{"formula": "CaHf4N6", "sg": "C2/m", "xc": "r2SCAN meta-GGA", "formation energy per atom [eV/atom]": -1.78}
{"formula": "rock-salt zirconium monoxide", "case": "without spin polarization", "xc": "r2SCAN meta-GGA", "formation energy per atom [eV/atom]": -2.44}
{"formula": "Fe₃₁Pd₃₂Si", "sg": "I4/mmm", "xc": "r2SCAN meta-GGA", "formation energy per atom [eV/atom]": -0.13}
{"formula": "AgZnInSe₃", "sg": "Cm", "xc": "r2SCAN+rVV10", "formation energy per atom [eV/atom]": -0.59}